Crystal	Symmetry	Case	Theory	Remark	Result
clean TiN(100)	-	surface N atom (bonded to 5 Ti, and to Mo of the adsorbate; 0.1 Å below the adsorbate-free surface's top heavy atom) beside the adsorbed product of the step MoO2Cl* → MoO2* + Cl* (earlier: MoO2Cl2 dissociates at its bond to Cl), coverage 0.86 × 10¹⁴ cm⁻²	RPBE ΔSCF on r²SCAN+rVV10 geometries	its lab check passed, but had no case like this; the product may have lower forms	Fermi-referenced N 1s XPS binding energy calibrated to a single measured peak 397.70 eV; ΔE_B(N 1s) relative to the substrate line 0.48 eV
low-density amorphous SiO2 with a single Na interstitial	-	q = +1, cell-to-cell mean	RPA on r²SCAN's orbitals	not checked against measurements; the glass is a bond-switching model; from 1 of 2 cells	r2SCAN-referenced change in the barrier to diffuse 10 Å away from the lowest site 0.00 eV
bare Ir(111)	-	surface Ir atom (bonded to 9 Ir, and to S of the adsorbate; 0.1 Å above the adsorbate-free surface's top heavy atom) beside reacted H2S (split into S (on Ir) and 2 × H (on Ir)), coverage 0.98 per nm²	r²SCAN+rVV10	other products may be lower	minimum Ir–Ir bond length 2.67 angstrom; largest bonded Ir–Ir distance 2.78 angstrom; length of the Ir-S bond to the adsorbed species 2.27 angstrom
amorphous MoO3 with 4.1 OH/nm² (model of the native oxide on Mo)	-	reaction Ru(dmpd)2 → C14H21Ru* + H* (by C-H scission; Ru(dmpd)2 = bis(2,4-dimethylpentadienyl)ruthenium), 1.46 nm² surface unit cell, gas-phase pressure of 10 Pa	transition-state theory on r²SCAN+rVV10	this method missed its lab check on sticking probabilities; a by-product's leaving isn't counted; a structure isn't fully relaxed; from a constrained structure, not a true saddle; includes a surface proton's move; its electronic state is in doubt; one patch of a glass that a learned potential made; the product can fall back, so it assumes a further step that takes 1 s; with estimated vibrations	log10 of the site-normalised net rate (s⁻¹) at 150 °C, parallel reactions not considered -16.7; log10 of the site-normalised net rate (s⁻¹) at 250 °C, parallel reactions not considered -16.3; log10 of the site-normalised net rate (s⁻¹) at 350 °C, parallel reactions not considered -16.6; log10 of the site-normalised net rate (s⁻¹) at 450 °C, parallel reactions not considered -16.8
the gas-phase ion-pair formation e⁻ + InF2(NH2) → InF2⁻ + NH2⁺ + e⁻	-	-	B2GP-PLYP-D3(BJ)//ωB97X-D3(BJ)	not checked against measurements	0 K thermochemical threshold energy 10.73 eV
marcasite-type RuP2	Pnnm	-	rev-vdW-DF2	not checked against measurements	formation enthalpy at 298 K including harmonic vibrational contributions, with solid Ru and black phosphorus as reference states -0.628 eV atom⁻¹
ferroelectric LiTaO3	R3c	Si incorporated on the O sublattice	DD-RSH-CAM	-	d_NN(Si–O) at q = 0 1.73 angstrom; displacement of Si from the lattice site in charge state 0 0.82 angstrom; d_NN(Si–Li) at q = -2 2.32 angstrom; displacement of Si from the lattice site in charge state -2 1.00 angstrom
LuPdIn	P-62m	J ⟂ [0001] within the (11-20) surface plane, single crystal, Fuchs-Sondheimer-type diffuse surfaces with p = 0	r²SCAN + a Boltzmann size-effect model	not checked against measurements; its bulk resistivity comes from a calculation that missed its lab check; the phonons aren't converged	thin-film resistivity at 295 K and 5 nm thickness 85.3 μΩ-cm; thin-film resistivity at 295 K and 10 nm thickness 70.6 μΩ-cm; thin-film resistivity at 295 K and 20 nm thickness 63.0 μΩ-cm
an O vacancy with added N near the interface of amorphous HfO2 on amorphous InGa3Zn2O8	-	0.1 Å into the amorphous HfO2 from interface 2	HISS	one site in one model; includes a wider rearrangement of the stack; its depth differs with its charge; the same calculation in HSE06 missed its lab check	(+4/+1) charge transition level above the VBM of amorphous InGa3Zn2O8 2.54 eV
InAl7N8	Cm	Co on In's site, an ordered alloy	r²SCAN with HSE06 band edges	less sure for a partly filled d or f shell; the host's gap may be too narrow; this method missed its lab check	E(2+/+) - E_VBM 0.58 eV; E_CBM - E(2+/+) 3.95 eV; E(+/0) - E_VBM 1.14 eV; E_CBM - E(+/0) 3.39 eV; E(0/−) - E_VBM 2.46 eV; E_CBM - E(0/−) 2.07 eV
amorphous InGaZnO4 (a-InGaZnO4)	-	O atom (neighbours Ga at 1.85 Å (which has 4 O), Zn at 1.87 Å (3 O), Zn at 1.95 Å (4 O); 3.82 Å from the defect) at an O vacancy holding one H (charge +1; as H on metal; the missing O was bonded to 2 In and 1 Zn; nearest metals In at 2.0 Å, In at 2.2 Å, Zn at 2.6 Å, Ga at 3.4 Å and Ga at 3.6 Å)	r²SCAN	not checked against measurements; a learned potential made the glass; includes a lasting rearrangement of the glass; without the cell's charged background, about 0.2 eV higher per unit of positive charge; with the core hole its sign may differ	initial-state chemical shift of the O 1s binding energy from its mean in the defect-free film 0.53 eV; O 1s binding energy shift in the initial-state approximation, relative to the same atom without the defect 0.29 eV
polar orthorhombic (Pca21) ZrO2 with C on 3.12% of the cation sites	-	stress-free, one quasi-random Zr31CO64 cell, lowest unconstrained path found for polarization reversal in 32 formula units	PBEsol	not checked against measurements	polarization switching barrier 61.5 meV per formula unit
the aqueous cleavage of the Si-C bond of Si(OH)F2-CH2SiH3 (a cluster model of SiC or SiCO) by F⁻	-	3 further explicit waters, etchant at 1 mol/L, associative path	LC-ωPBE-D3(BJ)/SMD//B3LYP-D4	this method missed its lab check	ΔG of the reactant complex vs. separated reactants (25 °C) 15.5 kJ mol⁻¹; free energy of the Si–F bond-forming transition state TS1 relative to the isolated reactants at 25 °C 30.6 kJ mol⁻¹; ΔG(INT) vs. separated reactants (adduct, 25 °C) 9.2 kJ mol⁻¹; Gibbs energy of the second transition state relative to the separated reactants (Si-O forms, Si-C breaks and H transfer, 25 °C) 147.1 kJ/mol; Gibbs free energy of the product complex relative to the separated reactants at 25 °C -77.3 kJ mol⁻¹
unsupported (100) nanosheet comprising 6 cationic layers of orthorhombic Pca21-Hf0.5Zr0.5O2	-	polar axis c, Hf and Zr in alternate planes, 1×2 cell, bare, doped with 2 La for Hf and 1 O vacancy per 51 Å² cell, dopants in the second cation layer at the face with the lower vacuum level before doping	LDA on r²SCAN+rVV10 geometries	the same calculation in r2SCAN+rVV10 missed its lab check; the doped film is only metastable with the dopants in the middle	segregation energy E_seg relative to the centre of the film (negative if favourable) -0.234 eV per La
the gas-phase dissociative ionization e⁻ + BH2(SiH3) → BH(SiH3) + H⁺ + 2 e⁻	-	-	PBE0-D3(BJ)//ωB97X-D3(BJ)	not checked against measurements	0 K thermochemical threshold energy 17.78 eV
non-crystalline SiO2 with free OH at an areal density of 1.4 nm⁻²	-	etch step (*O)3SiF + HF(g) → (*O)2SiF2 + *OH (HF breaking the Si-O back bond), 1.45 nm² slab cell, reaction at the Si with starting bonds of 1.58 Å to F and 1.62, 1.64 and 1.66 Å to O, of which the 1.66 Å one is cleaved	r²SCAN+rVV10	one patch of a glass that a learned potential made; one site of one small amorphous model; the surface is metastable, as it has a lower form	Si-F distance at the transition state (a bond that the reaction forms) 2.08 Å; O-H distance at the transition state (a bond that the reaction forms) 1.25 Å; fluorine–hydrogen separation in the transition state for the bond that breaks 1.12 angstrom; silicon–oxygen separation in the transition state for the bond that breaks 1.83 angstrom; transition-state imaginary frequency ν‡ (lower limit) 523 cm-1
amorphous Si3N4 with 4.3 NH2 and 4.3 NH per nm², carrying the product of Mo(PhEt)2 → Mo(PhEt)* + PhEt	-	reaction Mo(PhEt)* + H2 → Mo(H2)* + PhEt (with further changes of bonds, with the co-reactant's H-H bond parted), 1.16 nm² surface unit cell, gas-phase pressure of 10 Pa	transition-state theory on HSE06-D3(BJ)//r²SCAN+rVV10	not checked against measurements; a lower path may exist; its edge-sharing tetrahedra may be unusually reactive; one patch of a glass that a learned potential made; other bonds change too; the precursor's own reaction is doubtful; the saddle covers only part of the step; the slab has a lower form	Arrhenius activation energy E_a with the adsorbed state as initial state, T = 250 °C 1.66 eV; common logarithm of the forward reaction rate coefficient (per second, from the adsorbed state) at 250 °C -4.3; lg(k_rev/s⁻¹), T = 250 °C 1.3; log10 of the fraction of impinging molecules that react at 250 °C -17.1
amorphous In-Ga oxide (In:Ga = 3:1)	-	O atom (bonded to 4 In at 2.08 to 2.29 Å), defect-free, quenched sample 1	r²SCAN	such values missed their lab check; a learned potential made the glass	electric quadrupole coupling constant C_Q of the O-17 nucleus 2.18 MHz; electric field gradient asymmetry parameter 0.86
In in place of one Mo atom 2.4 Å below the Si-terminated Mo3Si(110) surface	-	-	rev-vdW-DF2	-	height of In relative to the top atomic plane of the clean surface -2.30 angstrom; shift of In from its lattice site 0.09 angstrom; d_min(In–Si) 2.58 angstrom; d_min(In–Mo) 2.63 angstrom; QTAIM charge of In 0.17 e; maximal displacement magnitude among host atoms 0.26 angstrom
Ru_4 cluster adsorbed on Pt(111)	-	adsorbed without reacting with the surface	r²SCAN+rVV10	this method missed its lab check; the program warned about an electronic state	energy of the heaped or upright form less the flat-lying form 1.28 eV
dissociative electron attachment to gas-phase BCl(NH2)2 yielding B(NH2)2⁻ + Cl	-	-	CCSD(T)//ωB97X-D3(BJ)	not checked against measurements	0 K thermochemical threshold energy 5.13 eV
monoclinic HfO2	P21/c	N on O's site, charge +2, spin 1/2, on the O site with 3 Hf at a mean 2.08 Å, about C1 symmetry, nucleus: O with 3 Hf at 2.06 to 2.15 Å, 2.6 Å from the atom with the most spin	HSE06	the sign means little, as η is near 1	¹⁷O nuclear quadrupole coupling e²Qq/h 0.81 MHz; asymmetry parameter η 0.95
gas-phase reaction As(nPr)3 → As(nPr)2 + nPr	-	-	PBE0-D3(BJ)	-	bond dissociation energy at 298 K (as an enthalpy) 255.6 kJ mol⁻¹; reaction entropy at 298 K and 1 bar 205 J/(mol K)
Si	Fd-3m	sheared along [110] on (001), cell otherwise free to relax	r²SCAN	-	min. phonon freq. (24.5% shear strain, small-supercell q-points, excl. Γ acoustic modes, imaginary if < 0) 3.57 THz